Simulation summary

| Crystal | Method | Remark | ΔrS(298 K, 1 bar) [J/(mol K)] | Change in zero-point energy on reaction [kJ/mol] |
|---|---|---|---|---|
| reaction of HfI4 with Si2Cl6 to form Hf(SiCl3)I3 and SiCl3I in the gas phase | ωB97X-D3(BJ) | an atom bridges the metal and another atom in the product | 27.5 | -1.3 |
| the gas-phase oxidative addition Pt(CH3)2(CO) + CH4 → PtH(CH3)3(CO) | ωB97X-D3(BJ) | a species has a lower, rearranged form | -139.9 | 3.8 |
| reaction of MoO2Br2 with CH3CH2OH to form MoO2(CH3CH2O)Br and HBr in the gas phase | ωB97X-D3(BJ) | - | -15.5 | -11.0 |
| protonolysis reaction In(CH3)3 + CH3C(O)OH → In(CH3C(O)O)(CH3)2 + CH4 in the gas phase | ωB97X-D3(BJ) | - | -43.4 | 0.0 |